First-principles data

## GaZnTi2 (#123)
PET-OMat-S (machine-learned potential) results
remark: without LO-TO splitting
highest optical phonon frequency at Γ: 304 cm⁻¹

## MnHf4 (#72)
PET-OMat-S (machine-learned potential) results
remark: without LO-TO splitting
highest optical phonon frequency at Γ: 281 cm⁻¹

## Ta2SrAs2O11 (#8)
PET-MAD-S 1.6 (machine-learned potential) results
remark: without LO-TO splitting
highest optical phonon frequency at Γ: 1010 cm⁻¹

## TiCs2Cl4IBr (#107)
MACE-MPA-0 (machine-learned potential) results
remark: without LO-TO splitting
highest optical phonon frequency at Γ: 308 cm⁻¹

## Mo15Nb (#221)
PET-OMAD-S (machine-learned potential) results
remark: without LO-TO splitting
highest optical phonon frequency at Γ: 260 cm⁻¹

## ordered Sn0.125Si0.875 (#115), using the GeSi7 cell parameters
GFN1-xTB (tight binding) results
remark: without LO-TO splitting
highest optical phonon frequency at Γ: 489 cm⁻¹

## Cu3CoTi4 (#25)
PET-OMat-S (machine-learned potential) results
remark: without LO-TO splitting
highest optical phonon frequency at Γ: 265 cm⁻¹

## Mn2Co3Fe3 (#69)
DFT-PBEsol results
remark: doubtful; without LO-TO splitting
highest optical phonon frequency at Γ: 298 cm⁻¹

## BiLiK2 (#63)
PET-MAD-S 1.6 (machine-learned potential) results
remark: without LO-TO splitting
highest optical phonon frequency at Γ: 422 cm⁻¹

## PtPdMgGe2 (#119)
DFT-PBEsol results
remark: without LO-TO splitting
highest optical phonon frequency at Γ: 293 cm⁻¹

## ordered Ta0.5Nb0.5Sn2 (#97)
hybrid DFT (HSE06) results
remark: without LO-TO splitting
highest optical phonon frequency at Γ: 228 cm⁻¹

## Ni5Co2Ru5 (#12)
PET-OMat-S (machine-learned potential) results
remark: without LO-TO splitting
highest optical phonon frequency at Γ: 269 cm⁻¹